First-principles data

Formula & Symmetry & System & Method & Result \\
\hline
GaLa₂Te & P4/mmm, no. 123 & - & PET-OMat-S (machine-learned potential) & bulk modulus B 47 GPa \\
Ga5PAs3Sb & Imm2 & on the lattice of Al5PAs3Sb & vdW-DF & calculated band gap 0.4 eV \\